Calculated properties

PBEsol ΔSCF on r2SCAN+rVV10 geometries predicts that a surface Hf atom (bonded to 6 O, and to N of the adsorbate; 1.1 Å below the adsorbate-free surface's top heavy atom) beside the adsorbed product of the step O-Hf(C5H5)(NMe2)2* + H2O → O-Hf(C5H5)(NMe2)(OH)* + HNMe2 (earlier: HfCp(NMe2)3 binds at O-H and loses NMe2 as HNMe2) on hydroxylated monoclinic HfO2(001) surface (7.6 bridging OH/nm²) (at a coverage of 0.95/nm²) (remark: its lab check passed, but had no case like this; its calibration, in a metal, may not carry over; the product may have lower forms; less sure for a transition metal in a compound) has a BE(Hf 4f7/2) relative to E_vac of the surface prior to adsorption (single-line experimental calibration) of 21.14 eV.